{"compound": "KCd2Hg2Sb3", "space_group": "R-3m, #166", "method": "SCAN+rVV10", "DOS near E_F (about ±0.2 eV) [states/eV per atom]": 0.074}